## MoFeIr6 (space group P4/mmm)
r²SCAN results
average QTAIM atomic volume of Mo: 11.2 Å^3
average QTAIM atomic volume of Fe: 9.3 Å^3
average QTAIM atomic volume of Ir: 15.4 Å^3

## MnAu8 (space group I4/mmm)
r²SCAN results
average QTAIM atomic volume of Mn: 11.0 Å^3
average QTAIM atomic volume of Au: 18.1 Å^3